Simulation summary

formula, space group, functional, DOS(EF) [per eV per atom]
orthorhombic LaIrZn, "Pnma, orthorhombic", r2SCAN, 0.46
monoclinic Sc12C5O, "C2/m, monoclinic", r2SCAN, 0.46
rhombohedral CaSc2Zn9, "R-3m, rhombohedral", r2SCAN, 0.51
rhombohedral Ca4Ag2ZnIn, "R-3m, rhombohedral", r2SCAN, 0.49
cubic ZrMoCr4, "F-43m, cubic", r2SCAN, 0.86
orthorhombic SrScNi10, "Pmmm, orthorhombic", r2SCAN, 0.78
Ba3Ni4In4, I-43m, r2SCAN, 0.65
CuPdOSe, P4/nmm, r2SCAN, 0.36